First-principles data

Ca2YInS4 [Cmmm] was studied in HSEsol, where its computed least direct gap equals 1.84 eV and its density equals 3.59 g/cm³.

Within HSE, BOF [Pnma] is found to have a computed least direct gap of 8.92 eV.

KAgO [I4/mmm] was studied in r2SCANh, where its computed least direct gap equals 2.79 eV, its density equals 4.11 g/cm³ and its energy above competing phases equals -78 meV/atom. As measured, KAgO (tetragonal, I-4) has a density of 4.04 g/cm³ (X-ray density).

Within HSE, BaI2 [Fm-3m] is found to have a computed least direct gap of 4.48 eV.